formula & symmetry & system & functional & remark & result \\
\hline
Mg2SSe & P-4m2 & +0.5% biaxial strain in the (100) plane & PET-MAD-S 1.6 (machine-learned potential) & - & elastic strain energy 0.335 meV/atom; direction-averaged in-plane stress σip (positive for tension) 0.445 GPa \\
NiAs-type TiAs & #194 & +3% shear strain between [11-20] and [1-100] & MACE-MPA-0 (machine-learned potential) & - & elastic strain energy 3.684 meV/atom; shearing stress (τ) 2.148 GPa \\
orthorhombic HfZr2Co3Zn3In3 & #44 & +0.5% biaxial strain in the (001) plane & r2SCAN meta-GGA & - & elastic strain energy 0.272 meV/atom; direction-averaged in-plane stress σip (positive for tension) 0.548 GPa \\
triclinic MgCdSn2P2As2 & #1 & +3% uniaxial strain along [100] & DFT (PBEsol) & - & elastic strain energy 3.380 meV/atom; stress along the uniaxial loading direction (positive for tension) 1.429 GPa \\
shcherbinaite (V2O5) & - & +0.5% biaxial strain in the (001) plane & MACE-MPA-0 (machine-learned potential) & doubtful: it relaxed to a cell whose proportions differ from the given one's by over 8% & elastic strain energy 0.487 meV/atom; direction-averaged in-plane stress σip (positive for tension) 1.091 GPa \\
orthorhombic GaAl7N8 & #65 & +2% biaxial strain in the (001) plane, other dimensions held & r2SCAN meta-GGA & - & elastic strain energy 14.32 meV/atom; direction-averaged in-plane stress σip (positive for tension) 13.42 GPa \\
macedonite (PbTiO3) & - & +3% biaxial strain in the (110) plane & DFT (PBEsol) & - & elastic strain energy 12.45 meV/atom; direction-averaged in-plane stress σip (positive for tension) 5.095 GPa \\
CuAlSe2 & P42/m & +1.5% biaxial strain in the (001) plane & r2SCAN meta-GGA & - & elastic strain energy 0.897 meV/atom; direction-averaged in-plane stress σip (positive for tension) 0.338 GPa \\
rhombohedral ScGaN2 & #166 & +2.4% uniaxial strain along [11-20] & r2SCAN meta-GGA & - & elastic strain energy 5.009 meV/atom; stress along the uniaxial loading direction (positive for tension) 6.251 GPa \\
Ta2O5 & Cmmm & +3.6% biaxial strain in the (100) plane & DFT (PBEsol) & - & elastic strain energy 50.79 meV/atom; direction-averaged in-plane stress σip (positive for tension) 15.40 GPa \\
orthorhombic KNbO3 & - & -0.8% biaxial strain in the (010) plane & MS-B86bl & - & elastic strain energy 1.747 meV/atom; direction-averaged in-plane stress σip (positive for tension) -2.284 GPa \\
tetragonal Mg2SnSiN4 & #121 & -1.5% uniaxial strain along [100] & r²SCAN+D3(BJ) & - & elastic strain energy 0.938 meV/atom; stress along the uniaxial loading direction (positive for tension) -1.630 GPa \\
monoclinic Cd3Zn2STe4 & #8 & -1.2% biaxial strain in the (010) plane & Stillinger-Weber (force field) & - & elastic strain energy 2.471 meV/atom; direction-averaged in-plane stress σip (positive for tension) -1.129 GPa \\
GaAlS3 & Cc & +0.5% uniaxial strain along [001] & DFT (PBEsol) & - & elastic strain energy 0.132 meV/atom; stress along the uniaxial loading direction (positive for tension) 0.397 GPa \\
Heusler Co2MnGa & #225 & +1.6% uniaxial strain along [110], other dimensions held & HSE06 hybrid DFT & doubtful & elastic strain energy 2.300 meV/atom; stress along the uniaxial loading direction (positive for tension) 3.545 GPa \\
tetragonal NaIn3P2Te2 & #115 & -3% biaxial strain in the (001) plane & DFT (PBEsol) & - & elastic strain energy 10.90 meV/atom; direction-averaged in-plane stress σip (positive for tension) -1.954 GPa \\
rhombohedral Mg2In3GaO8 & #166 & -3.6% biaxial strain in the (11-20) plane & r2SCAN meta-GGA & - & elastic strain energy 27.12 meV/atom; direction-averaged in-plane stress σip (positive for tension) -9.922 GPa \\
3C-SiC & - & +4.5% biaxial strain in the (111) plane & PET-OMat-S (machine-learned potential) & - & elastic strain energy 65.89 meV/atom; direction-averaged in-plane stress σip (positive for tension) 20.43 GPa \\
rhombohedral PdSnF6 & #148 & +0.75% biaxial strain in the (0001) plane & PET-MAD-S 1.6 (machine-learned potential) & - & elastic strain energy 0.139 meV/atom; direction-averaged in-plane stress σip (positive for tension) 0.197 GPa \\
cuprite Cu2O & - & +1.5% shear strain between [110] and [001] & PET-OMat-S+D3(BJ) (machine-learned potential) & - & elastic strain energy 0.037 meV/atom; shearing stress (τ) 0.065 GPa \\
monoclinic AgAuCl4 & #15 & -2% biaxial strain in the (001) plane & PET-OMAD-S+D3(BJ) (machine-learned potential) & - & elastic strain energy 1.297 meV/atom; direction-averaged in-plane stress σip (positive for tension) -0.493 GPa \\
Cd5Se3Te2 & R3m & +0.75% uniaxial strain along [0001] & DFT (PBEsol) & - & elastic strain energy 0.297 meV/atom; stress along the uniaxial loading direction (positive for tension) 0.418 GPa \\
In3Al2PSb4 & R3m & +3% biaxial strain in the (0001) plane, other dimensions held & optB88-vdW & - & elastic strain energy 18.16 meV/atom; direction-averaged in-plane stress σip (positive for tension) 2.785 GPa \\
cubic perovskite CsHgF3 & Pm-3m & -2.4% biaxial strain in the (111) plane & DFT (PBEsol) & - & elastic strain energy 4.599 meV/atom; direction-averaged in-plane stress σip (positive for tension) -1.413 GPa \\